According to r2SCAN+rVV10, PdCa$_2$Ba (Cmcm) has a net magnetic moment of 0.00 μB per atom.
At the r2SCAN+rVV10 level, AlInZnSe$_4$ (I$\bar{4}$) shows a net magnetic moment of 0.00 μB per atom.
According to r2SCAN+rVV10, Ag$_2$RaGeS$_4$ (I$\bar{4}$2m) has a net magnetic moment of 0.00 μB per atom.
According to DFT-r2SCAN, PdIr$_5$ (Cmmm) has a net magnetic moment of 0.00 μB per atom.
According to DFT-PBEsol, Cu$_4$Si (I4/m) has a net magnetic moment of 0.00 μB per atom.
According to r2SCAN+rVV10, SnSr$_4$N$_4$ (P$\bar{1}$) has a net magnetic moment of 0.00 μB per atom.
At the r2SCAN+rVV10 level, In4Se3S2 (P21/m) shows a net magnetic moment of 0.00 μB per atom.
According to r2SCAN0, zinc aluminate spinel (Fd$\bar{3}$m) has a net magnetic moment of 0.00 μB per atom.
At the r2SCAN+rVV10 level, InCsI₂ (P2₁/c) shows a net magnetic moment of 0.00 μB per atom.
At the DFT-r2SCAN level, HfHgF$_6$ (R$\bar{3}$) shows a net magnetic moment of 0.00 μB per atom.
According to vdW-DF3-opt2, Nb3Te2 (I4/mmm) has a net magnetic moment of 0.00 μB per atom.
At the DFT-r2SCAN level, SrPt2 (Fd-3m) shows a net magnetic moment of 0.00 μB per atom.